Calculated properties

At the r2SCAN+rVV10 level, a loss peak (mostly the rock of CH3 bonded to N) in the infrared difference spectrum (after less before, reacting groups only, field normal to the surface, 20 cm-1 line width) of the step NMe2* → MeN=CH2* + H* (earlier: NMe2 is adsorbed alone) on bare Ru(0001) (1.0 nm² cell) (remark: such values missed their lab check in r2SCAN+rVV10; the product may have lower forms) shows a ν̃_harm of 1207 cm-1. At the B3LYP-D4/C-PCM level, the first intermediate in the aqueous cleavage of the Ge-Ge bond of Ge(OH)F2-GeH3 (a cluster model of germanium) by F⁻ (3 further explicit waters, etchant at 1 mol/L, associative path; at this point: adduct) shows a d(Ge–Ge) for the bond to the leaving group of 2.458 angstrom. According to r2SCAN+rVV10, octafluorocyclobutane adsorbed on hydroxylated bixbyite In2O3(111), with 3.4 bridging OH per nm² (coverage 0.56 per nm², intact) has a Q_Bader(adsorbate), net of -0.05 e and an adsorbate-induced shift of the vacuum level of 0.06 eV. At the PBEsol on r2SCAN geometries level, vacancy-mediated migration of Be in hexagonal VN in P6̄m2, hexagonal (on V's site, paired with a vacancy of V) (remark: not checked against measurements; a structure wasn't relaxed in its final electronic state; activation energies built on it missed their lab check) shows a migration energy in the (001) plane of 2.63 eV, an upper-bound activation energy for migration in three dimensions of 3.10 eV and an energy of the highest solute–vacancy exchange transition state above the lowest-energy solute–vacancy pair of 2.27 eV. At the HSE06 ΔSCF on r2SCAN geometries level, a Zn atom (neighbours O at 1.92, 1.95, 1.96 and 2.07 Å; nearest metal Zn at 2.64 Å) in amorphous In-Zn-O with In:Zn = 1:2 (defect-free, quenched sample 5) (remark: not checked against measurements; a learned potential made the glass) shows a core-electron binding energy shift ΔCEBE of Zn 2p from the Zn mean in the defect-free film of 0.01 eV. At the G0W0@ωB97X-D3(BJ)//ωB97X-D3(BJ) level, gaseous RhCp(NMe3) (name: (cyclopentadienyl)(trimethylamine)rhodium) (remark: not checked against measurements) shows an E_B of occupied level 25 (numbered from the HOMO, degenerate levels grouped) of 26.0 eV and an E_B of occupied level 26 (numbered from the HOMO, degenerate levels grouped) of 29.4 eV. At the r2SCAN-D4//ωB97X-D3(BJ) level, the gas-phase silylation SiH(N(CH3)2)3 + Si2H6 → CH3N(CH3)SiH(SiH3)N(CH3)CH3 + SiH3N(CH3)2 (remark: not checked against measurements) shows an activation enthalpy ΔH‡ at 298 K for the singlet pathway from isolated reactants of 164.3 kJ/mol. According to r2SCAN+rVV10, a single W adatom on a pseudomorphic Cu bilayer on W(110) (remark: not checked against measurements; a lower route may have been missed; the adatom is metastable, as it's lower once it enters or rearranges the surface; the adatom is partly embedded, or the surface buckles under it; probably depends on the cell's size; functionals disagree on its spin; the added element's arrangement is assumed) has a lowest hopping diffusion barrier of 0.496 eV. At the PBEsol ΔSCF on r2SCAN+rVV10 geometries level, a Cl atom (in Cl3Ti; bonded to Ti) of the adsorbed product of the step TiCl4 → TiCl3* + Cl* on pristine platinum (111) substrate (coverage 0.94 per nm²) (remark: not checked against measurements; the program warned about the relaxation's electronic state; the product may have lower forms) shows a BE(Cl 2p3/2) + Φ(adsorbate-free surface) − BE(Cl 2p3/2, Cl bonded to Ti in TiCl₄ gas) of -2.18 eV. According to DFT (PBEsol), O diffusion along the Σ13 (510)[001] symmetric tilt grain boundary in fcc Cu (remark: the same calculation in r2SCAN missed its lab check) has an activation energy for diffusion along [001] (including any defect formation energy) of 0.33 eV, an activation energy for diffusion along [15̄0] (including any defect formation energy) of 1.44 eV, a minimum activation energy over directions, referenced to bulk diffusion of -0.24 eV and a lowest grain-boundary diffusion activation energy relative to bulk, including the segregation energy of -1.56 eV. At the LDA on r2SCAN+rVV10 geometries level, a polar o-phase (Pca21) HfO₂ (100) film with 6 layers of metal ions and vacuum on both sides (polar axis c, 1×2 cell, bare, doped with 2 Sm for Hf and 1 O vacancy per 51 Å² cell, dopants in the second cation layer) (remark: not checked against measurements) shows an energy of solution of Sm from cubic bixbyite Sm₂O₃, releasing monoclinic HfO₂ of 0.403 eV per Sm and a vacuum-level step change ΔΔE_vac (doped minus undoped, dopant side minus opposite side) of -0.61 eV. At the PBE0-D3(BJ)//ωB97X-D3(BJ) level, the gas-phase ion-pair formation e⁻ + MgPhCl → MgPh⁺ + Cl⁻ + e⁻ (remark: not checked against measurements) shows a 0 K thermochemical threshold energy of 7.83 eV. According to HSE06-D3(BJ)//r2SCAN+rVV10, the etch step (*N)2(*NH)SiBr + HF(g) + H2O(g) → (*N)2SiBrF···*NH2 + H2O(g) (HF adding across the Si-N back bond (to *NH), with H2O as the proton's relay) on β-Si3N4(0001) with 6.0 NH2 and 6.0 NH per nm² (1.50 nm² cell) (remark: not checked against measurements; a proton is already shared or passed in the adsorbed state) has a co-adsorption energy of the two reactant molecules (negative if bound) of -1.34 eV. According to RPBE//rev-vdW-DF2, NH₃* dissociation to NH₂* + H* on O/Ir(111) with 9.7 O atoms/nm² (1.03 nm² cell) (remark: the barrier may be too high, as the path starts above the reactants' lowest state; the layer rearranges into a higher form than its reference, and a lower one may exist; the search may have missed a lower arrangement of the layer) has an E_TS relative to the gas-phase reactant of 1.43 eV and a change in apparent activation energy relative to the clean surface, both measured from the gas phase of 0.79 eV. At the r2SCAN meta-GGA level, cubic Ni₃Si in Pm3̄m, cubic (L12 structure, in shear on (111) along [11-2], other stresses relaxed) shows a relative volume change at 1.4% shear strain of 0.0 % and a relative volume change at 3.5% shear strain of 0.1 %. At the HSE06 hybrid DFT level, the F-Y pair (F_O–Y_Hf) in orthorhombic HfO₂ in Pca2₁, orthorhombic (in its lowest form at each charge) (remark: not checked against measurements) shows a formation energy change ΔE_form at the VBM for defect charge -2 and a -1.5% hydrostatic change in cell volume of 230 meV, a formation energy change ΔE_form at the VBM for defect charge -2 and a +1.5% hydrostatic change in cell volume of -225 meV, a ΔE_form (-2% biaxial strain, (001) plane, q = -2, E_F at VBM) of 119 meV, a ΔE_form (+2% biaxial strain, (001) plane, q = -2, E_F at VBM) of -250 meV, a change in defect formation energy at -1% strain under uniaxial stress along [100], charge state -2, Fermi level at the VBM of -3 meV and a change in defect formation energy at +1% strain under uniaxial stress along [100], charge state -2, Fermi level at the VBM of -8 meV. At the r2SCAN meta-GGA level, Mg on Si's site at the C core of the Frank partial of vacancy type in SiC in P63mc (4H polytype, Burgers vector 1/4[0001], line along ⟨11-20⟩, fault plane (0001), lowest core structure found, one defect per 12.3 Å of line) shows a d_NN(Mg), bulk, q = -2 of 2.08 angstrom and a q_Löwdin(Mg), bulk, defect charge -2 of 1.58 e. At the r2SCAN with semicore states level, a Ga atom (bonded to 5 O at 1.81 to 2.20 Å) in amorphous indium gallium zinc oxide with an atomic ratio of In:Ga:Zn = 5:1:3 (defect-free, quenched sample 6) (remark: such values missed their lab check; a learned potential made the glass; the sign means little, as η is near 1) shows a C_Q(⁷¹Ga) of -25.1 MHz. According to r2SCAN molecular dynamics, the recoil ejection of N from the surface of initially bare cubic TaN(100), then modified (added O: 5.2 per nm²) (kick along the outward normal to the N atom, which has 3 N-Ta bonds to the surface and lies 0.81 Å below the highest atom, 0.77 nm² cell at 0 K, one trajectory after a recoil of 10.39 eV) has a PE gain (t = 57.82 fs) of 8.30 eV and a PE gain (t = 73.14 fs) of 8.42 eV. At the r2SCAN-D4//ωB97X-D3(BJ) level, the gas-phase ion-pair formation e⁻ + Ru(vtms)(CO)4 → Ru(vtms)(CO)3⁻ (rearranged) + CO⁺ + e⁻ (vtms: vinyltrimethylsilane) (remark: not checked against measurements) shows a 0 K thermochemical threshold energy of 13.34 eV. According to HSE06 hybrid DFT, Pb on Al's site in Ga7AlAs8 in F-43m (an ordered alloy, with the pure elements as reservoirs) (remark: not checked against measurements) has a defect formation energy E^f for a mid-gap Fermi level of 2.05 eV, a stable charge state q at midgap E_F of 1 e, an E_f(q = +1, E_F = E_VBM) of 1.31 eV and an E_f(q = 0, E_F = E_VBM) of 2.75 eV. According to binary-encounter-Bethe (BEB) theory on G0W0 levels//ωB97X-D3(BJ), gaseous Rh(CO)(PF3) (name: carbonyl(trifluorophosphine)rhodium) (remark: not checked against measurements) has a maximum total EI cross section of 15.9 Å² and an incident electron energy at maximum ionization cross section of 92 eV. According to rev-vdW-DF2//r2SCAN+rVV10, the reaction 1/2 O2(g) → O(surface) on O-covered Rh(111) at a coverage of 16.1 O atoms/nm², starting from the clean surface (0.75 nm² cell) (remark: r2SCAN+rVV10 missed its lab check; r2SCAN+rVV10's magnetism here may be an artefact) has an integral reaction energy at this coverage, averaged from zero coverage of -1.35 eV and an avg. reaction energy, initial coverage 12.1 nm⁻², final coverage as stated of -0.47 eV. At the r2SCAN with semicore states level, an O atom (bonded to 2 Ga and 2 Zn at 1.91 to 2.13 Å) in amorphous Ga-Zn-O with Ga:Zn = 1:1 (defect-free, quenched sample 8) (remark: such values missed their lab check; a learned potential made the glass) shows a ¹⁷O quadrupole coupling C_Q (eQV_zz/h) of -3.48 MHz. According to LAK on r2SCAN geometries, an O atom (bonded to 2 In and 2 Zn at 2.00 to 2.12 Å) in amorphous indium gallium zinc oxide with an atomic ratio of In:Ga:Zn = 3:1:1 (defect-free, quenched sample 7) (remark: such values missed their lab check; a learned potential made the glass) has a ¹⁷O quadrupole coupling C_Q (eQV_zz/h) of 2.02 MHz. At the r2SCAN on HSE06 geometries level, interstitial Ir (Irᵢ) in GaAs (charge +2, spin 1/2, about Cs symmetry, nucleus: Ir with 4 As at 2.42 to 2.46 Å and 1 Ga at 2.43 Å, part of the defect and with the most spin) (remark: transition-metal guests' couplings missed their lab check; the orbital term is left out, and may be large; the isotropic part lacks core polarization; in a test radical the isotropic part was over 25% off the all-electron value) shows an anisotropic ¹⁹³Ir hyperfine constant b (A∥ = a + 2b) of 16.3 MHz. At the transition-state theory on HSE06//r2SCAN+rVV10 with r2SCAN+rVV10's prefactor level, a single Rh adatom on monolayer WS2 (remark: the same calculation in r2SCAN+rVV10 missed its lab check on barriers) shows a site-to-site jump frequency per path along the easiest direction at 25 °C of 120 s⁻¹, a site-to-site jump frequency per path along the easiest direction at 100 °C of 17000 s⁻¹, a site-to-site jump frequency per path along the easiest direction at 250 °C of 4.9e+06 s⁻¹ and a site-to-site jump frequency per path along the easiest direction at 400 °C of 1.1e+08 s⁻¹. At the HISS level, an O vacancy with added F near the interface of HfO2 on Si(001) (1.1 Å into the amorphous HfO2 from interface 1, the upper (001) face of Si against HfO2) (remark: one site in one model; includes a wider rearrangement of the stack; the same calculation in HSE06 missed its lab check) shows a defect level (+1/-1) above E_V of silicon of 1.30 eV. According to HSE06 hybrid DFT, a Ge dopant on a Zn site (Ge_Zn) in ZnSe (in its lowest form at each charge) (remark: not checked against measurements) has a relaxation volume for q = +1, E_F at the VBM of 11.7 Å3, a ΔV_rel (q = +1, E_F = E_C) of 23.2 Å3, a formation energy shift per percent of tensile biaxial (001) strain, q = +1, at E_F = E_V of -38 meV/% and a ∂E_form/∂ε for [110] uniaxial loading with free lateral relaxation, tensile strain positive, charge +1, Fermi energy at the VBM of -19 meV/%. According to r2SCAN ΔSCF on HSE06 geometries, a Si atom (bonded to 1 O at 1.62 Å and 3 N at 1.72 to 1.79 Å; bonded to the added O; 3.1 Å into the amorphous Si3N4 from the interface) at interstitial O (charge 0; 2.4 Å into the amorphous Si3N4 from the interface) in a stack of SiO₂ with an underlying Si₃N₄ layer (remark: atoms' shifts narrowly missed their lab check; one small model of the interface; atoms move off their sites; the frozen core made Si's shifts 12% too large in test molecules) has a Si 2p binding energy shift relative to the average inside the defect-free amorphous Si₃N₄ of 0.60 eV. At the B3LYP-D4/C-PCM level, aqueous-phase SiF₃-NHSi(CH₃)₃ (before any attack on the bond shown by the dash) shows a Si-N bond distance (bond to the leaving group) of 1.658 angstrom. At the PW6B95-D3(BJ)//ωB97X-D3(BJ) level, the gas-phase oxidative addition Rh(MeCp) + CH3CH2I → Rh(C2H5)(MeCp)I (remark: the same calculation in ωB97M-V missed its lab check on activation energies; backside and radical paths weren't searched) shows an enthalpy barrier at 298 K with respect to the free reactants on the triplet potential energy surface of -59.4 kJ/mol.